the gas-phase dissociative ionization e⁻ + AlCl(PH3) → Al(PH3) + Cl⁺ + 2 e⁻ by ωB97M-V//ωB97X-D3(BJ) (remark: not checked against measurements) → E_th (thermochemical, 0 K) 18.14 eV
amorphous 4:1:1 indium-gallium-zinc oxide, O atom (bonded to 3 In and 1 Zn at 2.07 to 2.20 Å), quenched sample no. 4, free of defects by r2SCAN with semicore states (remark: such values missed their lab check; a learned potential made the glass) → electric quadrupole coupling constant C_Q of the O-17 nucleus -2.70 MHz
amorphous InGaZnO4 with a low mass density of 5.53 g cm⁻³, O atom (bonded to 1 In, 1 Ga and 2 Zn at 1.87 to 2.21 Å), quenched sample no. 4, free of defects by r2SCAN meta-GGA (remark: such values missed their lab check; a learned potential made the glass) → electric quadrupole coupling constant C_Q of the O-17 nucleus -1.99 MHz, electric field gradient asymmetry parameter 0.73
cleavage of the Ga–N bond by H3PO4 in water for the Ga(OH)2(H2O)-NH2 cluster model of GaN, 1 M etchant, 3 more waters treated explicitly, bond from the metal to the incoming group forms first by PBE0-D3(BJ)/SMD//B3LYP-D4 (remark: this method missed its lab check; the change with temperature is unreliable; the metal has fewer neighbors than in many solids, so may react far more easily than its film; the metal may hold too few waters; ωB97M-V's barriers on metals are below measured ones) → log10 of the Eyring rate constant per bond (s⁻¹) at 80 °C and 1 M etchant 4.5, log10 of the Eyring rate constant per bond (s⁻¹) at 160 °C and 1 M etchant 6.1
monoclinic (P21/c) Hf0.5Zr0.5O2 with Ca on 3.12% of the cation sites and compensating vacancies on 1.56% of the O sites, clamped to the polar phase's (111) plane at +1% biaxial strain, in its own lowest orientation, one quasi-random Zr16Hf15CaO63 cell by DFT-LDA (remark: not checked against measurements) → mean static dielectric constant at fixed strain 19.3, strain-clamped static relative permittivity normal to the film, long axis at about 55° and twofold axis at about 55° to the normal, which lies in the obtuse angle 20.5, direction-averaged optical permittivity 5.27, smallest principal value of ε_r^S (static) 17.1, intermediate principal static κ at fixed strain 19.8, highest principal static relative permittivity at constant strain 21.1
GaN, H_i–As_N complex, defect charge +1, Cs point symmetry by RPBE at r2SCAN's lattice → H–N bond length at the defect (72-site supercell, single k-point) 1.045 angstrom
8-formula-unit anatase TiO2 cell containing 1 Sc_Ti and 1 Cl_O, lowest-energy configuration found, relaxed to zero stress, space group P1, parent anatase axes with a ≤ b, single domain at 0 K and constant strain by r2SCAN+rVV10 with PBEsol's Born charges and ε∞ (remark: this method missed its lab check; a very soft mode makes the permittivity uncertain along one axis; functionals give different space groups; the cell is polar, so this may be a frozen ferroelectric's response) → smallest eigenvalue of the static dielectric tensor 24.3, second-largest principal static dielectric constant 48.5, largest principal static dielectric constant 168
H interstitial close to the Si(111)/SiO2 interface, 2.5 Å from interface 2 into the Si, q = +1: bonded to 2 Si, q = -1: bonded to 1 Si by r2SCAN meta-GGA (remark: one site in one model; a metastable level in HSE06; the same calculation in HSE06 missed its lab check) → defect level (+1/0) above E_V of silicon 0.58 eV, defect level (0/-1) above E_V of silicon 0.53 eV
HfRh3 [Pm-3m, No. 221], single-crystalline, specularity parameter p = 0, average over crystal orientations by r2SCAN+SOC + a Boltzmann size-effect model (remark: not checked against measurements; its bulk resistivity comes from a calculation that missed its lab check) → line resistivity at 295 K (5 nm CD, aspect ratio 1) 27.3 uOhm cm, line resistivity at 295 K (10 nm CD, aspect ratio 1) 19.4 uOhm cm, line resistivity at 295 K (20 nm CD, aspect ratio 1) 15.4 uOhm cm, line resistivity at 295 K (50 nm CD, aspect ratio 1) 13.1 uOhm cm
monoclinic Ga2O3, point defect Ni_Ga, minimum-energy configuration at every charge state by HSE06 hybrid DFT (remark: the supercell may bias an open shell's anisotropy; not checked against measurements) → hydrostatic strain-induced shift in formation energy for charge state q = -1 at ΔV/V = -1.5%, with E_F at the valence band maximum 43 meV, hydrostatic strain-induced shift in formation energy for charge state q = -1 at ΔV/V = +1.5%, with E_F at the valence band maximum -45 meV, formation enthalpy change of the defect in charge state -1 with -2% equibiaxial strain in the (001) plane, Fermi energy at the valence-band edge 72 meV, formation enthalpy change of the defect in charge state -1 with +2% equibiaxial strain in the (001) plane, Fermi energy at the valence-band edge -200 meV, formation energy relative to the unstrained crystal at -1% strain under [100] uniaxial stress, charge -1, Fermi energy at the valence band edge 11 meV, formation energy relative to the unstrained crystal at +1% strain under [100] uniaxial stress, charge -1, Fermi energy at the valence band edge -14 meV
ion-pair dissociation of gaseous ZnO into Zn⁺ and O⁻ by electron impact by B2GP-PLYP-D3(BJ)//ωB97X-D3(BJ) (remark: not checked against measurements; the neutral has a lower form) → E_th (thermochemical, 0 K) 8.97 eV
4H-SiC, O_i–Cl_C complex, 4H polytype, charge +3, C1 symmetry, local vibrational mode: the only one, an asymmetric C-O-Si stretch by HSE06 at r2SCAN's lattice (remark: the structure may be metastable in r2SCAN) → harm. freq. 1242 cm-1